First-principles data

r2SCAN+rVV10 gives Fm-3m Ag(111) on P63/mmc La(0001) an ideal work of separation (W_sep) of 2.25 J m⁻², a closest atomic contact across the interface of 2.99 Å and a work function of Ag minus that of La of 1.11 eV.
r2SCAN+rVV10 gives CaMg2N2(10-11) (P-3m1) on ZnSe(110) (F-43m) an ideal work of separation (W_sep) of 0.557 J m⁻², a closest atomic contact across the interface of 1.98 Å and an interfacial dipole shift of -1.56 eV.
r2SCAN+rVV10 gives P4/nmm BiOI(001) on P21/m ZrSe3(001) an ideal work of separation (W_sep) of 0.243 J m⁻², a closest atomic contact across the interface of 3.83 Å and an interfacial dipole shift of 0.0365 eV.
r2SCAN+rVV10 predicts that Si(110) (Fd-3m) on Gd2O3(110) (Ia-3) has an ideal work of separation (W_sep) of 2.04 J m⁻², a closest atomic contact across the interface of 1.71 Å and an interfacial dipole shift of 3.53 eV.
r2SCAN+rVV10 predicts that NaCl(100) (Fm-3m) on ZrO2(110) (Fm-3m) has an ideal work of separation (W_sep) of 0.672 J m⁻², a closest atomic contact across the interface of 2.17 Å and an interfacial dipole shift of 0.320 eV.
r2SCAN+rVV10 gives GaP(110) (F-43m) on CdTe(110) (F-43m) an ideal work of separation (W_sep) of 0.549 J m⁻², a closest atomic contact across the interface of 2.48 Å and an interfacial dipole shift of 0.599 eV.
r2SCAN+rVV10 predicts that Rb2O(111) (Fm-3m) on MoTe2(0001) (P6_3/mmc) has an ideal work of separation (W_sep) of 0.340 J m⁻², a closest atomic contact across the interface of 3.59 Å and an interfacial dipole shift of -2.55 eV.
r2SCAN+rVV10 predicts that BL AlOCl has a work of adhesion (Wad) of 0.231 J m⁻², a shear stiffness per unit area of 18.7 GPa/nm and a vertical distance between the layers' facing surface atoms of 2.81 Å.
r2SCAN+rVV10 gives TiN(100) (Fm-3m) on NbC(100) (Fm-3m) an ideal work of separation (W_sep) of 1.13 J m⁻², a closest atomic contact across the interface of 2.10 Å and a work function of TiN minus that of NbC of -0.844 eV.
r2SCAN+rVV10 gives Mo(111) (Im-3m) on ZnS(111)A (F-43m), coincidence cell 2 (remark: this method failed a lab check: work of separation) an ideal work of separation (W_sep) of 2.23 J m⁻².
r2SCAN+rVV10 predicts that TiAl(110) (P4/mmm) on ScPt3(100) (Pm-3m), coincidence cell 2 has an ideal work of separation (W_sep) of 5.66 J m⁻², a closest atomic contact across the interface of 2.63 Å and a work function of TiAl minus that of ScPt3 of -1.06 eV.
r2SCAN+rVV10 gives SrF2(110) (Fm-3m) on MoSe2(0001) (P6_3/mmc) an ideal work of separation (W_sep) of 0.292 J m⁻², a closest atomic contact across the interface of 3.25 Å and an interfacial dipole shift of -0.0949 eV.
r2SCAN+rVV10 predicts that P63mc CdS(10-10) on Fm-3m CaS(100) has an ideal work of separation (W_sep) of 0.518 J m⁻², a closest atomic contact across the interface of 2.68 Å and an interfacial dipole shift of 1.76 eV.
r2SCAN+rVV10 predicts that HfO2(10-1) (P2_1/c) on ZnTe(110) (F-43m) has an ideal work of separation (W_sep) of 0.761 J m⁻², a closest atomic contact across the interface of 1.85 Å and an interfacial dipole shift of -0.907 eV.
r2SCAN+rVV10 predicts that P63mc AlN(10-10) on Pmc21 AlGaN2(010) [wurtzite (10-10)] has an ideal work of separation (W_sep) of 4.61 J m⁻², a closest atomic contact across the interface of 1.89 Å and an interfacial dipole shift of -0.391 eV.
r2SCAN+rVV10 predicts that BN(0001) (P6_3/mmc) on RbNdS2(0001) (R-3m) has an ideal work of separation (W_sep) of 0.182 J m⁻², a closest atomic contact across the interface of 3.48 Å and an interfacial dipole shift of 0.194 eV.
r2SCAN+rVV10 gives CaSnO3(001) (Pnma) on AlInP2(100) (P-4m2) [zincblende (110)] an ideal work of separation (W_sep) of 2.10 J m⁻², a closest atomic contact across the interface of 1.84 Å and an interfacial dipole shift of -1.11 eV.
r2SCAN+rVV10 predicts that TaC(100) (Fm-3m) on Bi(0001) (R-3m) has an ideal work of separation (W_sep) of 0.711 J m⁻², a closest atomic contact across the interface of 2.91 Å and a work function of TaC minus that of Bi of -0.501 eV.
r2SCAN+rVV10 gives TiW(100) (Fd-3m) [bcc (100)] on SnO2(100) (P4_2/mnm) (remark: this method failed a lab check: work of separation) an ideal work of separation (W_sep) of 4.33 J m⁻².
r2SCAN+rVV10 predicts that Fd-3m C(100) on I-42m Zr3GeO8(001) has an ideal work of separation (W_sep) of 3.06 J m⁻², a closest atomic contact across the interface of 1.39 Å and an interfacial dipole shift of 0.866 eV.
r2SCAN+rVV10 gives AlN(10-10) (P6_3mc) on Al4CO4(110) (Cmc2_1) an ideal work of separation (W_sep) of 1.70 J m⁻², a closest atomic contact across the interface of 1.85 Å and an interfacial dipole shift of -0.573 eV.
r2SCAN+rVV10 predicts that Li2O(111) (Fm-3m) on Ag2SO4(001) (Fddd) has an ideal work of separation (W_sep) of 0.778 J m⁻², a closest atomic contact across the interface of 1.89 Å and an interfacial dipole shift of -2.15 eV.
r2SCAN+rVV10 gives ZrMo2O8(001) (C2/c) on Sr2Nb2O7(010) (Cmc2_1) an ideal work of separation (W_sep) of 0.956 J m⁻², a closest atomic contact across the interface of 2.06 Å and an interfacial dipole shift of 0.826 eV.
r2SCAN+rVV10 gives Pm-3m PdCu3(100) on F-43m CuI(100), fit 2 (remark: this method failed a lab check: work of separation) an ideal work of separation (W_sep) of 1.39 J m⁻².
r2SCAN+rVV10 gives Ce(001) on CaF2(110) (remark: this method failed a lab check: a work of adhesion's change between two substrates) a separation work of 0.790 J m⁻², a min(W_sep, 2γ_metal) of 0.790 J m⁻² and a contact angle of 117 deg.
r2SCAN+rVV10 gives TiO2(112) (I4_1/amd) on MoO3(100) (Pnma) an ideal work of separation (W_sep) of 0.534 J m⁻², a closest atomic contact across the interface of 2.30 Å and an interfacial dipole shift of 1.11 eV.
r2SCAN+rVV10 predicts that Cu(100) (Fm-3m) on GaN(11-20) (P6_3mc) (remark: this method failed a lab check: work of separation) has an ideal work of separation (W_sep) of 1.84 J m⁻².
r2SCAN+rVV10 gives Si(100) (Fd-3m) on Gd3NbO7(010) (Cmcm) an ideal work of separation (W_sep) of 1.31 J m⁻², a closest atomic contact across the interface of 1.67 Å and an interfacial dipole shift of 1.28 eV.
r2SCAN+rVV10 predicts that Pt(100) (Fm-3m) on InAs(100) (F-43m) (remark: this method failed a lab check: work of separation) has an ideal work of separation (W_sep) of 3.61 J m⁻².
r2SCAN+rVV10 predicts that BAsO4(100) (I-4) on BaAl2Te4(100) (P4/nbm) has an ideal work of separation (W_sep) of 0.194 J m⁻², a closest atomic contact across the interface of 3.01 Å and an interfacial dipole shift of -0.183 eV.
r2SCAN+rVV10 gives MgF2(110) (P4_2/mnm) on BaCeO3(010) (Pnma) an ideal work of separation (W_sep) of 1.08 J m⁻², a closest atomic contact across the interface of 2.10 Å and an interfacial dipole shift of 2.87 eV.
r2SCAN+rVV10 gives ScPd3(111) (Pm-3m) on Hf2S(0001) (P6_3/mmc) an ideal work of separation (W_sep) of 4.14 J m⁻², a closest atomic contact across the interface of 2.55 Å and a work function of ScPd3 minus that of Hf2S of -0.0577 eV.